Calculated properties

scandium carbide Sc4C3 (I-43d), temperature: 900, carriers: holes, doping: 19
functional: DFT-r2SCAN
hole mobility μh at 900 K along the second-highest-mobility axis (AMSET): 78 cm2/V·s
fraction of hole scattering due to polar phonons in the pure crystal at 900 K: 98 %
polar optical phonon scattering rate of holes in the pure crystal at 900 K: 85.4 per ps
AMSET carrier mobility at a p-type doping level of 10¹⁹ cm⁻³ and T = 900 K: 74 cm2/V·s
hole conductivity σp from AMSET (10¹⁹ holes/cm³, 900 K): 118 S/cm
maximum p-type power factor along the best axis at 900 K from AMSET: 29.1 μW/(cm K²)

mercury tungsten oxide Hg2WO4 (C2/c), temperature: 900, carriers: holes, doping: 19
functional: r2SCAN+U
hole mobility μh at 900 K along the second-highest-mobility axis (AMSET): 1 cm2/V·s
fraction of hole scattering due to polar phonons in the pure crystal at 900 K: 91 %
polar optical phonon scattering rate of holes in the pure crystal at 900 K: 773.9 per ps
AMSET carrier mobility at a p-type doping level of 10¹⁹ cm⁻³ and T = 900 K: 2 cm2/V·s
hole conductivity σp from AMSET (10¹⁹ holes/cm³, 900 K): 3 S/cm
maximum p-type power factor along the best axis at 900 K from AMSET: 5.7 μW/(cm K²)